Within PBEsol, CsVBr6 (F-43m, No. 216) is found to have an enthalpy of formation of -1.1 eV/atom.
CdO (Fm-3m) (+2% biaxial strain in the (110) plane, other dimensions held) was studied in r2SCAN, where its average DOS within approximately ±0.2 eV of the Fermi level equals 0.060 states/eV per atom, its ΔE vs. the undeformed cell equals 10.27 meV/atom and its direction-averaged in-plane stress σip (positive for tension) equals 6.021 GPa.
Al5GaN5As (P1) was studied in PET-MAD-S 1.6 (machine-learned potential), where its volume per atom equals 12 Å^3/atom.
Within SCAN+rVV10, Ba2SrCaS4 (P2/m) is found to have a harmonic mean of the directional hole effective masses of 0.624 m0.
NbTiCo10 (R-3, No. 148) was studied in PBEsol, where its enthalpy of formation equals -0.1 eV/atom.
Within r2SCAN, Tl2PbZn2S4 (C2/m, No. 12) is found to have a CBM effective mass of 0.34 m0.
In5BiSe4 (Immm, No. 71) was studied in PBEsol (remark: without LO-TO splitting), where its highest phonon wavenumber at q = 0 (without LO–TO splitting) equals 151 cm⁻¹.
TiCoNiZn (F-43m, No. 216) was studied in MS2 (remark: doubtful: it includes the strain energy of another functional's geometry), where its enthalpy of formation equals -0.4 eV/atom.